First-principles data

Q: What does r²SCAN+rVV10 shifted to the HSE06 gap give for Fr₃Cu₃As₂ (R3̄m)?
A: The calculated onset–gap separation (E_onset − E_gap) is 0.03 eV, the E_onset (direct absorption, α = 10/μm) is 2.52 eV, the α at 589 nm (direct transitions only) is 2.0 per μm and the ideal PCE at 0.5 μm absorber thickness (direct transitions only) is 22.3 %.

Task: estimate the r²SCAN+rVV10 result for Ba₂Ni₃ (P3̄m1).
Answer: principal EFG component V_zz at the Ba site -10.5 ×10²¹ V/m², quadrupole asymmetry parameter for barium 0.00, magnitude of the Ba quadrupole coupling constant 60.1 MHz and highest-frequency Ba NQR line 30.1 MHz

Task: estimate the r²SCAN result for Li₅Pt₂H₉ (I4/mcm).
Answer: C11 57.5 GPa, C12 52.6 GPa, C13 11.5 GPa, C33 92.7 GPa, C44 28.4 GPa and C66 32.3 GPa

Task: estimate the HSE result for SrAu₂Te₂ (I4₁/amd).
Answer: calculated energy band gap 1.92 eV